Calculated properties

hafnium oxide [P4<sub>2</sub>/nmc] by PBE -> total energy with respect to the P21/c structure 51.23 meV atom⁻¹